DFT results

[r²SCAN+rVV10 shifted to the HSE06 gap] Na2(NH3)2B12H12 in P-3m1: static index of refraction (electronic only) = 1.70, high-frequency dielectric constant = 2.90, refractive index at a wavelength of 589 nm = 1.73, optical birefringence (λ → ∞) = 0.007, double refraction for 589 nm light = 0.007, reciprocal dispersive power = 44
[r²SCAN shifted to the HSE06 gap] Fr2NaAsO4 in P2_1/m: static index of refraction (electronic only) = 1.72, high-frequency dielectric constant = 2.96, refractive index at a wavelength of 589 nm = 1.74, optical birefringence (λ → ∞) = 0.011, double refraction for 589 nm light = 0.011, reciprocal dispersive power = 50